r²SCAN+rVV10 with HSE06 band edges gives Sr on Rb's site in Rb3Tl2I5 (C2/m) (site 4i at 0.2 0 0.8) (remark: further charges may be stable) a transition level ε(+1/0) measured from the VBM of 3.10 eV and a donor ionization energy (+1/0) of 0.70 eV.
r²SCAN with HSE06 band edges predicts that Si(Ga) in gallium aluminum fluoride GaAlF6 (R-3, No. 148) (remark: further charges may be stable) has a transition level ε(+1/0) measured from the VBM of 7.27 eV and a donor ionization energy (+1/0) of 1.65 eV.
r²SCAN+rVV10 with HSE06 band edges gives O(Te) in wurtzite magnesium telluride a transition level ε(+1/0) measured from the VBM of 0.14 eV, a donor ionization energy (+1/0) of 3.24 eV, an acceptor ionization energy (0/-1) of 2.99 eV and a transition level ε(0/-1) measured down from the CBM of 0.38 eV.
r²SCAN with HSE06 band edges predicts that Mg(In) in barium indium oxide BaIn2O4 (P21/c, No. 14) (4e site (0.08, 0.24, 0.19)) (remark: further charges may be stable) has a transition level ε(+2/0) measured from the VBM of 0.53 eV, a transition level ε(+2/0) measured down from the CBM of 2.18 eV, an acceptor ionization energy (0/-1) of 0.95 eV and a transition level ε(0/-1) measured down from the CBM of 1.75 eV.
HSE06 predicts that Se(I) in rhombohedral bismuth iodide (remark: further charges may be stable) has a transition level ε(+3/0) measured from the VBM of 0.66 eV, a transition level ε(+3/0) measured down from the CBM of 2.42 eV, an acceptor ionization energy (0/-1) of 0.73 eV and a transition level ε(0/-1) measured down from the CBM of 2.35 eV.
r²SCAN with HSE06 band edges predicts that Si on Al's site in AlV3O9 (C2/c) (remark: further charges may be stable) has a transition level ε(+1/0) measured from the VBM of 3.04 eV and a donor ionization energy (+1/0) of 0.85 eV.
DD-RSH-CAM gives Li(Zn) in zinc gold fluoride ZnAu2F8 (P21/c, No. 14) (remark: further charges may be stable) an acceptor ionization energy (0/-1) of 2.07 eV and a transition level ε(0/-1) measured down from the CBM of 5.04 eV.
r²SCAN+rVV10 with HSE06 band edges predicts that Sb on Te's site in YAgTe2 (P-421m) has an acceptor ionization energy (0/-1) of 0.02 eV and a transition level ε(0/-1) measured down from the CBM of 1.43 eV.
HSE06 predicts that Ti on In's site next to a vacancy of O in bixbyite In2O3 (Ia-3) has a transition level ε(+3/+1) measured from the VBM of 2.50 eV and a transition level ε(+3/+1) measured down from the CBM of 0.10 eV.
HSE06 predicts that Li on Ga's site in wurtzite GaN (P63mc) has a transition level ε(+1/0) measured from the VBM of 0.05 eV, a donor ionization energy (+1/0) of 3.15 eV, an acceptor ionization energy (0/-1) of 0.59 eV, a transition level ε(0/-1) measured down from the CBM of 2.61 eV, a transition level ε(-1/-2) measured from the VBM of 1.17 eV and a transition level ε(-1/-2) measured down from the CBM of 2.03 eV. Experiment gives GaN (P63mc) a defect level above the valence band of 0.75 eV (for Li, acceptor).
DD-RSH-CAM predicts that As(Te) in InTe (indium monotelluride) (R-3m, No. 166) has an acceptor ionization energy (0/-1) of 0.03 eV and a transition level ε(0/-1) measured down from the CBM of 1.15 eV.
HSE06 predicts that F(O)-Vac(O) in bromellite (beryllia) has a transition level ε(+3/+1) measured from the VBM of 3.47 eV, a transition level ε(+3/+1) measured down from the CBM of 6.11 eV, a transition level ε(+1/0) measured from the VBM of 7.11 eV, a donor ionization energy (+1/0) of 2.46 eV, an acceptor ionization energy (0/-1) of 7.33 eV and a transition level ε(0/-1) measured down from the CBM of 2.25 eV.
DD-RSH-CAM predicts that Si(B) in TaCsB2O6 (Pmn21, No. 31) has a transition level ε(+1/0) measured from the VBM of 4.53 eV, a donor ionization energy (+1/0) of 2.49 eV, an acceptor ionization energy (0/-1) of 5.04 eV and a transition level ε(0/-1) measured down from the CBM of 1.98 eV.
r²SCAN with HSE06 band edges gives F(O) in BiScO3 (bismuth scandate) (R3c, No. 161) a transition level ε(+1/0) measured from the VBM of 3.44 eV, a donor ionization energy (+1/0) of 0.85 eV, an acceptor ionization energy (0/-1) of 3.59 eV and a transition level ε(0/-1) measured down from the CBM of 0.70 eV.
r²SCAN with HSE06 band edges predicts that Ga vacancy in BiGaIr2S6 (P21/m) (remark: further charges may be stable) has a transition level ε(-1/-2) measured from the VBM of 0.85 eV, a transition level ε(-1/-2) measured down from the CBM of 0.80 eV, a transition level ε(-2/-3) measured from the VBM of 1.21 eV and a transition level ε(-2/-3) measured down from the CBM of 0.44 eV.
r²SCAN with HSE06 band edges gives As(P) in Li3P7 (trilithium heptaphosphide) (P212121, No. 19) (Wyckoff site 4a, x = 0.03, y = 0.93, z = 0.23) (remark: further charges may be stable) a transition level ε(0/-2) measured from the VBM of 2.23 eV and a transition level ε(0/-2) measured down from the CBM of 0.30 eV.
r²SCAN+rVV10 with HSE06 band edges gives S(P) in monoclinic germanium phosphide (C2/m, No. 12) (Wyck. 4i, x/a = 0.04, y/b = 0, z/c = 0.33) (remark: further charges may be stable) a transition level ε(+1/-1) measured from the VBM of 0.71 eV and a transition level ε(+1/-1) measured down from the CBM of 0.40 eV.
r²SCAN+rVV10 with HSE06 band edges gives F(Se) in SnHgCu2Te2Se2 (C2, No. 5) a transition level ε(+1/-1) measured from the VBM of 0.16 eV and a transition level ε(+1/-1) measured down from the CBM of 0.21 eV.
DD-RSH-CAM gives K(Ba) in orthorhombic Zn2BaAs2 an acceptor ionization energy (0/-1) of 0.00 eV and a transition level ε(0/-1) measured down from the CBM of 0.75 eV.
HSE06 gives Li on Ga's site next to Li on Ga's site in beta-Ga2O3 (C2/m) (remark: Li_Ga–Li_Ga(-4) may not be converged) a transition level ε(-3/-4) measured from the VBM of 2.97 eV and a transition level ε(-3/-4) measured down from the CBM of 1.22 eV.
HSE06 predicts that P(Si) in La4Si2O7Se3 (I41/amd, No. 141) has a transition level ε(+1/-1) measured from the VBM of 2.64 eV and a transition level ε(+1/-1) measured down from the CBM of 0.69 eV.
DD-RSH-CAM gives interstitial H in Mg2SiO4 (Fd-3m) a transition level ε(+1/-1) measured from the VBM of 6.55 eV and a transition level ε(+1/-1) measured down from the CBM of 2.63 eV.
HSE06 gives Li(Mg) in T2-Al2MgC2 an acceptor ionization energy (0/-1) of 0.02 eV and a transition level ε(0/-1) measured down from the CBM of 2.47 eV.
HSE06 predicts that N(O) in orthorhombic vanadia (Pmmn, No. 59) (4e site (0.25, 0.1, 0.49)) has a transition level ε(+3/+2) measured from the VBM of 1.27 eV and a transition level ε(+3/+2) measured down from the CBM of 2.10 eV.